Simulation summary

With HSE06 on r²SCAN geometries, we obtain for a Ga atom (bonded to 4 O; 3.16 Å from the defect) at interstitial H (charge -1; as a hydroxyl; nearest metals Ga at 2.4 Å, Ga at 2.5 Å, Ga at 2.9 Å, Ga at 3.0 Å and Ga at 3.2 Å) in non-crystalline Ga-Zn oxide of metal composition Ga:Zn = 5:1 (remark: such values missed their lab check; a learned potential made the glass; metals trap two of the electrons; includes a lasting rearrangement of the glass) a ⁷¹Ga quadrupole coupling constant (C_Q) of 9.3 MHz.